DFT results

Crystal; System; Theory; Remark; Result
CHCHN adsorbate on NiAl(100), Al-terminated; -; RPBE//rev-vdW-DF2; the same calculation in rev-vdW-DF2 missed its lab check; formation energy (gas-phase references: CH4, NH3, H2) 1.90 eV
CH2CH2I adsorbed on Ru(0001) precovered with 11.8 F per nm²; 1.02 nm² cell; RPBE//rev-vdW-DF2; the same calculation in rev-vdW-DF2 missed its lab check on clean surfaces; formation energy (gas-phase references: CH4, HI, H2) 3.69 eV
Co(CO)2 adsorbate on the CoAl(110) slab with mixed Al–Co termination and a pre-existing adlayer of 6.6 CO units per nm²; in-plane cell area 0.91 nm²; optB88-vdW//rev-vdW-DF2; "the same calculation in rev-vdW-DF2 missed its lab check on clean surfaces; the program warned about an electronic state; the layer rearranges into a higher form than its reference, and a lower one may exist"; ΔE_form (ref. Co(s), CH4(g), H2O(g), H2(g)) 3.16 eV
Ni-terminated δ-Ni2Si(100) (axes b < a < c) precovered with 3.8 SiCl per nm² with adsorbed atomic Si; in-plane cell area 1.05 nm²; RPBE//rev-vdW-DF2; the same calculation in rev-vdW-DF2 missed its lab check on clean surfaces; energy of formation from SiH4(g) and H2(g) -0.48 eV